With LAK on r2SCAN geometries, we obtain for a Zn atom (bonded to 4 O; 3.91 Å from the defect) at an O vacancy holding one H (charge +1; as H on metal; the missing O was bonded to 4 Zn; nearest metals Zn at 1.9 Å, Zn at 2.1 Å, Zn at 2.4 Å, Zn at 2.8 Å and Zn at 2.9 Å) in amorphous In-Ga-Zn oxide (In:Ga:Zn = 1:1:4) (remark: such values missed their lab check; a learned potential made the glass) a quadrupole coupling C_Q of ⁶⁷Zn of -13.3 MHz.

Calculations on a Zn atom (bonded to 3 O and 1 H; to 3 O without the defect; 1.87 Å from the defect) at interstitial H (charge -1; as H on metal; nearest metals In at 1.9 Å, Zn at 1.9 Å, In at 2.3 Å, Ga at 3.1 Å and In at 3.3 Å) in amorphous InGaZnO4 of low density (4.75 g/cm³) with r2SCAN (remark: such values missed their lab check; a learned potential made the glass; usually not the lowest form at this charge; includes a lasting rearrangement of the glass; the sign means little, as η is near 1) yield a quadrupole coupling C_Q of ⁶⁷Zn of -36.1 MHz and a field-gradient asymmetry η of 0.92.

Calculations on a Zn atom (bonded to 5 O; 3.71 Å from the defect) at an O vacancy holding two H (charge 0; as two H on metals; the missing O was bonded to 1 In, 1 Ga and 1 Zn; nearest metals Zn at 1.9 Å, Ga at 1.9 Å, In at 2.3 Å, Zn at 3.4 Å and Zn at 3.5 Å) in amorphous mixed oxide of indium, gallium and zinc in the atomic proportions 5:1:6 with HSE06 on r2SCAN geometries (remark: such values missed their lab check; a learned potential made the glass) yield a quadrupole coupling C_Q of ⁶⁷Zn of -15.3 MHz.

Calculations on a Zn atom (bonded to 4 O; 3.87 Å from the defect) at an O vacancy (charge 0; the missing O was bonded to 3 In and 1 Zn; nearest metals Zn at 1.9 Å, In at 2.1 Å, In at 2.2 Å, In at 2.7 Å and Zn at 3.3 Å) in non-crystalline In-Zn oxide of metal composition In:Zn = 1:1 with LAK on r2SCAN geometries (remark: such values missed their lab check; a learned potential made the glass; the structure isn't a minimum in HSE06; it may ionize in a larger cell) yield a quadrupole coupling C_Q of ⁶⁷Zn of 19.7 MHz.

Calculations on a Zn atom (bonded to 4 O; 3.76 Å from the defect) at an O vacancy (charge 0; the missing O was bonded to 2 Ga and 2 Zn; nearest metals Ga at 1.4 Å, Ga at 1.6 Å, Zn at 2.3 Å, Zn at 2.8 Å and Zn at 2.9 Å) in non-crystalline Ga-Zn oxide of metal composition Ga:Zn = 1:1 with r2SCAN (remark: such values missed their lab check; a learned potential made the glass) yield a quadrupole coupling C_Q of ⁶⁷Zn of -21.3 MHz and a field-gradient asymmetry η of 0.36.

With r2SCAN, we obtain for a Zn atom (bonded to 4 O; 3.41 Å from the defect) at an O vacancy holding one H (charge -1; as H on metal; the missing O was bonded to 1 Ga and 2 Zn; nearest metals Ga at 1.5 Å, Zn at 1.7 Å, Zn at 1.8 Å, Zn at 2.7 Å and Ga at 3.3 Å) in amorphous mixed oxide of indium, gallium and zinc in the atomic proportions 1:3:6 (remark: such values missed their lab check; a learned potential made the glass; metals trap two of the electrons, and in HSE06 such forms are almost never as stable as charge +1) a quadrupole coupling C_Q of ⁶⁷Zn of -22.7 MHz and a field-gradient asymmetry η of 0.71.

With r2SCAN, we obtain for a Zn atom (bonded to 4 O; 2.82 Å from the defect) at interstitial H (charge -1; as H on metal; nearest metals Zn at 1.7 Å, In at 1.9 Å, Zn at 2.6 Å, Zn at 2.8 Å and Zn at 3.2 Å) in amorphous In-Zn oxide (In:Zn = 1:3) (remark: such values missed their lab check; a learned potential made the glass; usually not the lowest form at this charge) a quadrupole coupling C_Q of ⁶⁷Zn of 25.1 MHz and a field-gradient asymmetry η of 0.45.

Calculations on a Zn atom (bonded to 5 O; to 3 O without the defect; 2.40 Å from the defect) at an O vacancy (charge +2; the missing O was bonded to 1 In, 1 Ga and 1 Zn; nearest metals Zn at 2.4 Å, In at 2.5 Å, Ga at 2.8 Å, Zn at 3.1 Å and Zn at 3.3 Å) in amorphous mixed oxide of indium, gallium and zinc in the atomic proportions 1:3:2 with LAK on r2SCAN geometries (remark: such values missed their lab check; a learned potential made the glass) yield a quadrupole coupling C_Q of ⁶⁷Zn of 22.2 MHz.

Calculations on a Zn atom (bonded to 3 O; to 4 O without the defect; 1.74 Å from the defect) at an O vacancy (charge 0; the missing O was bonded to 1 In and 3 Zn; nearest metals In at 1.3 Å, Zn at 1.7 Å, Zn at 2.4 Å, Zn at 2.6 Å and Zn at 3.5 Å) in non-crystalline In-Zn oxide of metal composition In:Zn = 1:2 with HSE06 on r2SCAN geometries (remark: such values missed their lab check; a learned potential made the glass) yield a quadrupole coupling C_Q of ⁶⁷Zn of -19.1 MHz.

Calculations on a Zn atom (bonded to 4 O; 2.60 Å from the defect) at interstitial H (charge -1; as a hydroxyl; nearest metals In at 2.4 Å, Zn at 2.6 Å, In at 2.8 Å, In at 2.8 Å and In at 3.1 Å) in amorphous mixed oxide of indium, gallium and zinc in the atomic proportions 4:1:1 with HSE06 on r2SCAN geometries (remark: such values missed their lab check; a learned potential made the glass; metals trap two of the electrons, and in HSE06 such forms are almost never as stable as charge +1; includes a lasting rearrangement of the glass) yield a quadrupole coupling C_Q of ⁶⁷Zn of 29.1 MHz.

With LAK on r2SCAN geometries, we obtain for a Zn atom (bonded to 4 O; 3.73 Å from the defect) at an O vacancy holding one H (charge +1; as H on metal; the missing O was bonded to 2 In, 1 Ga and 1 Zn; nearest metals In at 2.0 Å, In at 2.2 Å, Zn at 2.5 Å, Ga at 2.8 Å and Zn at 3.6 Å) in amorphous mixed oxide of indium, gallium and zinc in the atomic proportions 5:1:3 (remark: such values missed their lab check; a learned potential made the glass; the structure isn't a minimum in HSE06) a quadrupole coupling C_Q of ⁶⁷Zn of 18.1 MHz.

Calculations on a Zn atom (neighbours O at 1.95, 2.00 and 2.01 Å; H at 1.65 Å; nearest metal Zn at 3.02 Å; 1.65 Å from the defect) at an O vacancy holding one H (charge -1; as H on metal; the missing O was bonded to 1 In, 1 Ga and 2 Zn; nearest metals In at 1.8 Å, Zn at 2.0 Å, Zn at 2.3 Å, Ga at 2.7 Å and Ga at 3.5 Å) in amorphous mixed oxide of indium, gallium and zinc in the atomic proportions 2:1:1 with LAK on r2SCAN geometries (remark: such values missed their lab check; a learned potential made the glass; it may ionize in a larger cell; metals trap two of the electrons, and in HSE06 such forms are almost never as stable as charge +1) yield a quadrupole coupling C_Q of ⁶⁷Zn of 19.9 MHz and a field-gradient asymmetry η of 0.66.